Computed values

formula & symmetry & method & Cu 3d orbital occupancy per atom & occupied Cu 3d band centre relative to E$_{F}$ [eV] & Ga 4s orbital occupancy per atom & occupied Ga 4s band centre relative to E$_{F}$ [eV] & Ga 4p orbital occupancy per atom & occupied Ga 4p band centre relative to E$_{F}$ [eV] \\
\hline
tetragonal Cu$_{12}$Ga$_{3}$Ge & #123 & r2SCAN meta-GGA & 9.7 & -3.43 & 1.3 & -7.23 & 2.8 & -4.14 \\